Simulation summary

compound & space group & case & functional & result \\
\hline
orthorhombic CaTi2O4 & Cmcm & - & HISS & density of states N(E) averaged over approximately EF ± 0.4 eV 0.071 states/eV per atom \\
vacancy-ordered double perovskite rubidium hexaiodotellurate & P4/mnc & neutral vacancy on the I sublattice (V_I) (3-fold site), 36-atom cell, from the pure elements & r2SCAN+D4 & formation energy 1.36 eV \\
tetragonal ZrGaSe & P4/nmm & - & r2SCAN-L & density of states N(E) averaged over approximately EF ± 0.4 eV 0.507 states/eV per atom \\
monoclinic K2RuBr6 & C2/m & neutral vacancy on the K sublattice (V_K), 36-atom cell & r²SCAN & mean radial shift ⟨Δr⟩ of the defect's first neighbours (negative if inward) 0.034 angstrom; largest host-atom relaxation distance 0.165 angstrom \\